First-principles data

compound  system  method  remark  result
vacuum-separated HfO2 (110) slab containing 8 cation planes and constructed from the non-centrosymmetric orthorhombic structure (space group Pca2_1)  polarization along c, chlorine substituted for oxygen 2:1 on both surfaces, 1 O replaced per surface per 36 Å² cell  PBEsol on r²SCAN+rVV10 geometries  not checked against measurements  surface energy (mean of both faces, relative to the crystal and free HCl and H2O at 0 K) 0.60 J m⁻²; energy with respect to the bulk monoclinic (P21/c) phase and isolated HCl and H2O molecules at 0 K 231.1 meV per cation; E(parent bulk) − E(monoclinic P21/c bulk) 60.0 meV per cation; reaction energy ΔEr of the pristine film with HCl, releasing H2O, per O replaced by 2 Cl (negative if favourable) -2.462 eV; absolute vacuum-level difference between the two surfaces 0.01 eV
a free-standing (111) film of 5 cation layers cut from monoclinic (P21/c) ZrO2  in-plane lattice relaxed, with areas as cut, bare  one-shot HSE06 on r²SCAN+rVV10 orbitals and geometries  not checked against measurements  surface energy (mean of both faces) 1.17 J m⁻²; total energy relative to the bulk m-phase (P21/c) 361.1 meV per cation
a free-standing (010) film of 5 cation layers cut from non-polar orthorhombic (Pbcn) Hf0.5Zr0.5O2  indexed on a 4.9 × 5.7 × 5.2 Å cell, Hf and Zr in alternate planes, bare  r²SCAN on r²SCAN+rVV10 geometries  not checked against measurements  surface energy (mean of both faces) 1.39 J m⁻²; total energy relative to the bulk m-phase (P21/c) 555.2 meV per cation; E(parent bulk) − E(monoclinic P21/c bulk) 107.4 meV per cation; absolute vacuum-level difference between the two surfaces 0.23 eV